DFT results

Q: What does r2SCAN, with independent particles give for B2 ScZn in Pm-3m (gap: HSE06, wavelength: 193, period: 100, width: 30, height: 150)?
A: The n_film(193 nm) is 1.37 and the film extinction coefficient at 193 nm is 2.88.

Q: What does HSE06+D3 give for Sm(OH)3 in P63/m?
A: The formation energy from the elements is -2.07 eV atom⁻¹.
In experiments on it, the formation enthalpy is -1292 kJ/mol (298.15 K).

Task: estimate the Boltzmann equation in PET-MAD, on a structure that the potential relaxed and DFT didn't result for tetragonal MgSb2O6 in P42/mnm (temperature: 300, grain: 100).
Answer: orientationally averaged lattice thermal conductivity κ_lat with grain-boundary scattering (d = 100 nm, T = 300 K, ML potential, BTE) 13.69 W/mK

Task: estimate the OFR2 result for rhombohedral Ti2TaMo2 in R-3m.
Answer: net magnetization 0.00 μB/atom

Q: What does r²SCAN give for orthorhombic Sc3ZrN4 in Cmmm?
A: The cell volume per atom is 11.5 Å³ per atom.

Task: estimate the r²SCAN result for trigonal Li3YSb2 in P-3m1.
Answer: density 4.57 g/cm³, formation energy with respect to competing phases -15 meV atom⁻¹ and crystal binding energy relative to isolated atoms 3.30 eV atom⁻¹

Task: estimate the r²SCAN result for SrSi2O5 in C2/c.
Answer: cell volume per atom 14.0 Å³ per atom

Q: What does r2SCANh give for ilmenite NaSbO3 in R-3?
A: The calculated bandgap is 4.61 eV.
In the lab, NaSbO3 (R-3) shows a band gap of 3.6 eV (ilmenite).

Q: What does r²SCAN give for orthorhombic CdTeO4 (100) in Pbcn?
A: The E_surf is 0.75 J/m2.

Task: estimate the r2SCAN, on the structure from HSE06+D3, of the electrons alone, at long wavelengths result for rhombohedral InSe in R3m.
Answer: index of refraction computed with r²SCAN 2.759 and birefringence calculated with r²SCAN 0.034

Task: estimate the r²SCAN result for triclinic Ba8In2Ga in P-1.
Answer: cell volume per atom 45.0 Å³ per atom

Q: What does r²SCAN give for hexagonal Ni7B3 in P63mc?
A: The formation energy from the elements is -0.26 eV atom⁻¹.

Q: What does r²SCAN give for monoclinic LiPd5 in C2/m?
A: The cell volume per atom is 14.5 Å³ per atom.

Q: What does r2SCAN+rVV10 give for trigonal SrZn2As2 in P-3m1?
A: The lattice contribution to the thermal conductivity at 300 K, maximized over direction (Boltzmann equation, r2SCAN functional) is 6.57 W/mK.

Task: estimate the r²SCAN result for monoclinic AuTl2Sn3 in Cm.
Answer: bulk modulus K 40 GPa

Q: What does HSE give for tetragonal AgHg2AlS4 in I-42m?
A: The phonon thermal conductivity in the direction of highest conductivity at 300 K from HSE06 Boltzmann transport calculations is 0.90 W/mK.

Q: What does r²SCAN give for tetragonal Cu4Zn3Ga in P4/mmm?
A: The width of the hyperbolic energy window is 0.00 eV, the CIELAB chroma is 6, the CIE 1976 lightness (L*) is 77, the a* value is -2, the CIE b* is -6 and the lowest principal plasma energy is 8.91 eV.

Q: What does r2SCAN, of the electrons alone, at long wavelengths give for tetragonal CuZn2AlS4 in I-42m?
A: The birefringence Δn is 0.011 and the refractive index is 2.391.

Q: What does r2SCAN+DMFT at 600 K with a fixed double counting give for hexagonal Co5Ni in P-62m?
A: The visible light transmittance of a 10 nm metal film (DMFT) is 21 %, the paramagnetic gap from the DMFT optics calculation is 0.0 eV, the DMFT optical conductivity integrated up to 0.5 eV, normalized to the band-structure value is 73 %, the DMFT-calculated linear absorption coefficient for 5000 nm light is 49.5 per μm, the DMFT-calculated reflectivity R at λ = 5000 nm is 92 % and the DMFT solar absorptance of a flat surface is 25.4 %.

Task: estimate the r²SCAN result for monoclinic Nd2GeO5 in P21/c.
Answer: aa component of the lattice thermal conductivity tensor at 300 K (BTE with r2SCAN force constants) 1.37 W/mK, lattice contribution to the thermal conductivity along b at 300 K (Boltzmann transport, r2SCAN meta-GGA) 1.47 W/mK, c-axis lattice thermal conductivity at 300 K from the Boltzmann transport equation with r2SCAN 1.65 W/mK, MFP below which phonons contribute 50% of κ_lat at 300 K (r²SCAN, BTE) 5.1 nm, isotope-pure κph at T = 300 K, averaged over directions (BTE, r2SCAN) 1.51 W/mK and r2SCAN BTE 4ph share of heat-carrying phonon scattering at T = 300 K 21.1 %

Q: What does r²SCAN give for orthorhombic CaTi2SnO6 in Pmn21?
A: The density is 4.87 g/cm³, the formation energy with respect to competing phases is 97 meV atom⁻¹ and the crystal binding energy relative to isolated atoms is 6.09 eV atom⁻¹.

Q: What does r2SCAN, for the best-conducting or the mean polarisation give for tetragonal SmCu2Si2 in I4/mmm (wavelength: 633, thickness: 10) (remark: above a zero of ε1 at 1.12 eV that is too damped to count)?
A: The energy of the first plasmon for the polarisation of highest conductivity or averaged over polarisations is 16.05 eV.

Task: estimate the r2SCAN+U result for monoclinic NaCr3O8 in C2/m.
Answer: formation energy from the elements -1.92 eV atom⁻¹

Task: estimate the r²SCAN result for rhombohedral Mn3CrSe6 in R-3 (remark: without scattering by electrons or spins; metallic, and in good metals electrons carry most of the heat; the lattice part leaves out scattering by electrons, so may be too high).
Answer: aa component of the lattice thermal conductivity tensor at 300 K (BTE with r2SCAN force constants) 2.12 W/mK, lattice contribution to the thermal conductivity along b at 300 K (Boltzmann transport, r2SCAN meta-GGA) 2.12 W/mK, c-axis lattice thermal conductivity at 300 K from the Boltzmann transport equation with r2SCAN 1.70 W/mK, isotope-pure κph at T = 300 K, averaged over directions (BTE, r2SCAN) 2.00 W/mK and lattice contribution to the thermal conductivity at 300 K, maximized over direction (Boltzmann equation, r2SCAN functional) 2.12 W/mK

Q: What does PBEsol, with HSE06's band energies give for tetragonal BaO2?
A: The electron weighted mobility μw (mobility × DOS mass^(3/2)) is 14 cm²/(V s) and the mobility of electrons along the unique axis c of a uniaxial crystal is 13 cm²/(V s).

Task: estimate the an independent-particle absorption spectrum (r2SCAN, shifted to HSE06's gap) result for orthorhombic TmMn2O5 in Pbam (gap: HSE06, wavelength: 365, thickness: 500) (remark: 4f levels left out).
Answer: calculated offset of the absorption edge above Eg 0.04 eV, refractive index n (λ = 365 nm) 2.57 and refractive-index anisotropy at 365 nm 0.340

Q: What does r2SCAN+rVV10 give for monoclinic CuAuTe2Se2 in P2/c?
A: The density is 7.73 g/cm³, the formation energy with respect to competing phases is 47 meV atom⁻¹ and the crystal binding energy relative to isolated atoms is 3.12 eV atom⁻¹.

Q: What does r2SCANh give for cubic Ca4Al6O12Te in I-43m?
A: The formation energy from the elements is -3.24 eV atom⁻¹.

Task: estimate the Boltzmann equation in the hybrid HSE06 result for monoclinic Ca2Mn3O8 in C2/m (remark: without scattering by spins).
Answer: ratio of the largest to the smallest principal lattice thermal conductivity at 300 K calculated with the HSE06 hybrid functional 1.76, HSE06 lattice thermal conductivity along the least conductive direction at 300 K 12.01 W/mK and average lattice thermal conductivity at 300 K from the Boltzmann transport equation (HSE06) 17.07 W/mK

Task: estimate the r2SCAN+rVV10 result for monoclinic NbBr4 in C2/m.
Answer: formation energy from the elements -1.06 eV atom⁻¹

Task: estimate the r2SCANh result for trigonal Ga2Al4O9 in P-3c1.
Answer: net magnetization 0.00 μB/atom

Q: What does HSE give for AgHg2AlSe4 in I-4?
A: The calculated smallest direct gap is 0.89 eV, the density is 6.54 g/cm³ and the formation energy with respect to competing phases is 12 meV atom⁻¹.